DFT results

## low quartz (silica), complex of a vacancy on the oxygen sublattice and zirconium substituting for silicon, charge -1, spin 1/2, about C1 symmetry, nucleus: O with 2 Si at 1.61 to 1.62 Å, 3.55 Å from the atom with the most spin
HSE06 results
PAW-sphere p spin population of the atom: 0.003 electrons